Computed values

PET-OMAD-S (machine-learned potential) predicts that Ge2 W1 (I4/mmm, #139) (-0.75% uniaxial strain along [100]) has an elastic strain energy of 0.710 meV/atom and a σ (uniaxial, tension positive) of -2.097 GPa.

r²SCAN+SOC predicts that Ga2Se2Te (I41md) (+1% uniaxial strain along [001], other dimensions held) has an elastic strain energy of 0.400 meV/atom and a σ (uniaxial, tension positive) of 0.436 GPa.

optB88-vdW gives ordered Al0.5In0.5N (P-4m2, #115) (+2% uniaxial strain along [100]) an elastic strain energy of 3.446 meV/atom and a σ (uniaxial, tension positive) of 4.151 GPa.

AM05 predicts that wurtzite ZnTe (P63mc) (+3.6% shear strain between [11-20] and [0001]) has an elastic strain energy of 2.000 meV/atom and a shear stress σs of 0.605 GPa.

PBEsol predicts that ordered Sc0.25Ga0.25Al0.5N (Cmmm, #65) (+2.4% uniaxial strain along [100]) has an elastic strain energy of 5.962 meV/atom and a σ (uniaxial, tension positive) of 8.361 GPa.

PET-MAD-S 1.6 (machine-learned potential) predicts that ordered Cd0.5Zn0.5S0.5Se0.5 (P3m1, #156) (-2.4% biaxial strain in the (0001) plane, other dimensions held) has an elastic strain energy of 12.13 meV/atom and a mean in-plane stress (negative in compression) of -3.530 GPa.

r2SCAN gives NiAs-type MgSe (P63/mmc, #194) (+1.5% biaxial strain in the (0001) plane) an elastic strain energy of 4.357 meV/atom and a mean in-plane stress (negative in compression) of 2.266 GPa.

r2SCAN predicts that Se5 Sn4 Sr1 (Immm, #71) (-1% uniaxial strain along [010]) has an elastic strain energy of 1.157 meV/atom and a σ (uniaxial, tension positive) of -1.341 GPa.

PBEsol predicts that α-GeTe (R3m) (+5.4% shear strain between [11-20] and [1-100]) has an elastic strain energy of 10.01 meV/atom and a shear stress σs of 2.171 GPa.

r2SCAN gives Al2 Ge1 Se1 (I-42d, #122) (+1% biaxial strain in the (001) plane) an elastic strain energy of 1.455 meV/atom and a mean in-plane stress (negative in compression) of 0.971 GPa.

PBEsol gives L12 TiCo3 (Pm-3m, #221) (-3.6% biaxial strain in the (111) plane) (remark: doubtful: the cells may be in different spin or electronic states, so their differences needn't come from the stated change) an elastic strain energy of 32.63 meV/atom and a mean in-plane stress (negative in compression) of -19.09 GPa.

MACE-MPA-0 (machine-learned potential) predicts that Ba2TaSnO6 (P4/mmm) (-0.75% uniaxial strain along [110]) has an elastic strain energy of 0.494 meV/atom and a σ (uniaxial, tension positive) of -1.407 GPa.

WC predicts that CsPb2F5 (I4/mmm) (+1.6% uniaxial strain along [100]) has an elastic strain energy of 1.016 meV/atom and a σ (uniaxial, tension positive) of 1.103 GPa.

r2SCAN predicts that O2 Si1 (C2, #5) (+0.75% uniaxial strain along [100]) has an elastic strain energy of 0.190 meV/atom and a σ (uniaxial, tension positive) of 0.484 GPa.

r2SCAN predicts that Al2AsSb (P3m1) (-1% biaxial strain in the (0001) plane) has an elastic strain energy of 2.405 meV/atom and a mean in-plane stress (negative in compression) of -1.498 GPa.

PBEsol gives B1 Ga1 P2 (P-4m2, #115) (+2.4% biaxial strain in the (110) plane, other dimensions held) an elastic strain energy of 14.71 meV/atom and a mean in-plane stress (negative in compression) of 6.104 GPa.

PBEsol predicts that Ag1 C2 K1 (P4/mmm, #123) (-2.25% biaxial strain in the (110) plane) has an elastic strain energy of 14.47 meV/atom and a mean in-plane stress (negative in compression) of -4.671 GPa.

MACE-MPA-0 (machine-learned potential) gives ordered Mg0.2Cd0.4Hg0.4Se (I-4m2, #119) (-1.2% uniaxial strain along [110]) an elastic strain energy of 0.278 meV/atom and a σ (uniaxial, tension positive) of -0.243 GPa.

PBEsol+U gives ZnAl2Se4 (I-42m) (-1% biaxial strain in the (110) plane) an elastic strain energy of 1.657 meV/atom and a mean in-plane stress (negative in compression) of -1.081 GPa.

r2SCAN gives Ba4SeTe3 (Cmmm) (-0.8% biaxial strain in the (001) plane) an elastic strain energy of 1.057 meV/atom and a mean in-plane stress (negative in compression) of -0.507 GPa.

BEEF-vdW gives Ag2 S4 Sn1 Zn1 (I-42m, #121) (+0.5% biaxial strain in the (001) plane) an elastic strain energy of 0.164 meV/atom and a mean in-plane stress (negative in compression) of 0.262 GPa.

BLYP gives zinc-blende BP (F-43m, #216) (-2.4% uniaxial strain along [001]) an elastic strain energy of 6.843 meV/atom and a σ (uniaxial, tension positive) of -7.420 GPa.

r2SCAN gives Be1 Cd4 Mg1 Se2 Te4 (C2, #5) (+1% uniaxial strain along [010]) an elastic strain energy of 0.269 meV/atom and a σ (uniaxial, tension positive) of 0.288 GPa.

SevenNet-l3i5 (machine-learned potential) predicts that ordered Sn0.2Ge0.8Se0.8Te0.2 (R3m, #160) (+1.5% biaxial strain in the (0001) plane, other dimensions held) has an elastic strain energy of 3.657 meV/atom and a mean in-plane stress (negative in compression) of 1.474 GPa.

r2SCAN gives Ca2 La1 O6 Ta1 (C2/m, #12) (+3.38% shear strain between [100] and [010]) an elastic strain energy of 0.920 meV/atom and a shear stress σs of 0.612 GPa.

PET-MAD-S 1.6 (machine-learned potential) predicts that cubic ZnS (+1% biaxial strain in the (110) plane) has an elastic strain energy of 1.707 meV/atom and a mean in-plane stress (negative in compression) of 1.399 GPa.

r2SCAN gives ordered Mg0.5Zn0.5O (P4/nmm, #129) (-3% biaxial strain in the (001) plane) an elastic strain energy of 17.88 meV/atom and a mean in-plane stress (negative in compression) of -10.65 GPa.

MACE-MPA-0+D3(BJ) (machine-learned potential) gives ordered Mg0.5Cd0.25Zn0.25O (P4mm, #99) (-1.5% biaxial strain in the (001) plane) an elastic strain energy of 2.070 meV/atom and a mean in-plane stress (negative in compression) of -2.055 GPa.

PBEsol gives L10 NiFe (P4/mmm, #123) (+3% uniaxial strain along [100], other dimensions held) (remark: doubtful) an elastic strain energy of 11.12 meV/atom.

PBEsol predicts that sinoite (Si2N2O) (-1.6% biaxial strain in the (100) plane) has an elastic strain energy of 5.143 meV/atom and a mean in-plane stress (negative in compression) of -4.281 GPa.

SevenNet-0 (machine-learned potential) gives Co1 Ni2 (I4/mmm, #139) (+0.5% biaxial strain in the (001) plane) an elastic strain energy of 0.331 meV/atom and a mean in-plane stress (negative in compression) of 0.966 GPa.

PBEsol gives zinc-blende CdS (F-43m, #216) (-0.5% uniaxial strain along [001]) an elastic strain energy of 0.065 meV/atom and a σ (uniaxial, tension positive) of -0.157 GPa.